At the r2SCAN meta-GGA level, the (301) surface of K2Pb2O3 (space group I213) (remark: may be polar) shows a surface energy per unit area of 0.5 J/m^2.

According to r2SCAN meta-GGA, the (211) face of tetragonal strontium gallium tantalate (Sr2GaTaO6) (space group I4/m, #87) has a surface energy per unit area of 1.4 J/m^2.

According to r2SCAN+rVV10, a triclinic Os2KO6(110) slab (space group P-1, #2) has a surface energy per unit area of 1.0 J/m^2.

At the r2SCAN meta-GGA level, the (01-15) surface of Mg2PdCu3 (space group R-3m) shows a surface energy per unit area of 1.4 J/m^2.

At the r2SCAN meta-GGA level, a triclinic WZr7Sr8O24(11-1) slab (space group P-1, #2) shows a surface energy per unit area of 1.3 J/m^2.

According to r2SCAN+rVV10, a trigonal Sb3Te2S(0001) slab (space group P-3m1, #164) has a surface energy per unit area of 0.2 J/m^2.

According to r2SCAN meta-GGA, a trigonal Ta2ScO6(11-21) slab (space group P321, #150) has a surface energy per unit area of 1.2 J/m^2.

At the r2SCAN meta-GGA level, a cubic Zn3Ti3O(111) slab (space group Fd-3m, #227) shows a surface energy per unit area of 1.8 J/m^2.

According to r2SCAN meta-GGA, an orthorhombic SnAg2BaTe4(031) slab (space group I222, #23) has a surface energy per unit area of 0.3 J/m^2.

According to r2SCAN+rVV10, the (102) surface of HfSe3 (space group P21/m) has a surface energy per unit area of 0.3 J/m^2.

At the r2SCAN meta-GGA level, the (121) surface of Mn4Co11Ge5 (space group I4/m) shows a surface energy per unit area of 2.1 J/m^2.

According to r2SCAN meta-GGA, the (211) surface of SrAg2O2 (space group I41/amd) (remark: may be polar) has a surface energy per unit area of 0.8 J/m^2.